A neutral Y monovacancy (V<sub>Y</sub>) (next to 3 Sb and 3 Te) in Y<sub>6</sub>Sb<sub>2</sub>AsTe<sub>3</sub> (P-1) (cell size N<sub>atoms</sub> = 36) was studied in HISS, where its density of states within about 0.4 eV of the Fermi level equals 0.277 states/eV per atom.

Within HSE, a substitutional vanadium impurity at the Sn site in Sn<sub>2</sub>Ir (Fm-3m) (1 of 16 replaced) (remark: doubtful) is found to have a substitution energy of -0.08 eV.

A neutral W vacancy (next to 2 S and 4 Se) in TaW3S5Se3 (Pm) (24-atom cell) was studied in SOGGA (remark: doubtful: the average over energy may be far from the value at the Fermi level itself, and can even change the other way), where its density of states within about 0.4 eV of the Fermi level equals 0.156 states/eV per atom.

A film, in (10-11) orientation, of Au<sub>3</sub>Ba<sub>4</sub> (≈9 Å thick, Ba → Ca substitution at the outermost Ba sites) was studied in r²SCAN, where its density of states within about 0.2 eV of the Fermi level equals 0.938 states/eV per atom.